DFT results

At the r2SCAN level, Zn on Ga's site with added H near the interface of Al2O3 on GaN(0001) (3.4 Å into the GaN from interface 1, the Ga face, (0001), of GaN against Al2O3) (remark: one site in one model; not checked against measurements) shows a passivation energy ΔE_pass w.r.t. molecular H2 at EF − E_VBM = Eg/2 in GaN (< 0 if exothermic) of -0.21 eV.

According to HSE06, C on Si's site with added H near the interface of nitrided SiO2 on 4H-SiC(11-20) (0.9 Å into the 4H-SiC from interface 1) (remark: one site in one model; the passivant doesn't stay bonded at the defect; not checked against measurements) has an energy change on passivation with the atomic chemical potential set by H2 molecules and the Fermi level at the center of the 4H-SiC bandgap (negative if energy is released) of -1.05 eV.